Simulation summary

* HfZrSi2O8 (I-4m2), uniaxial strain ∥ [100]: -1.2%: PBE unit-cell parameter c 6.041 Å, density 5.710 g/cm^3, ⟨dNN⟩ 1.717 Å, minimum distance from O to its nearest neighbors 1.636 Å, longest O bond length in the first coordination shell 1.639 Å, mean lateral strain ε_lat 0.220 %
* AgInS2 (I-42d), in the AgInSe2 lattice: PBE GH 15.88 GPa, VRH-averaged elastic modulus E 38.97 GPa, C11 37.94 GPa, C12 15.09 GPa, C13 16.87 GPa
* HgBa2CdO4 (P4/mmm): RPBE calculated band gap Eg 0.00 eV
* CaY2SnS6 (P-6m2): PBE heat of formation -1.38 eV/atom